Calculated properties

BaRuY3, (001) film, roughly 13 angstroms thick, using the ordered phase's crystallographic axes by HSE06 -> computed bandgap energy 0.00 eV
BPd6Y2(0001) (space group R-3m), 4.6 Å thick film by HSE12s -> computed bandgap energy 0.00 eV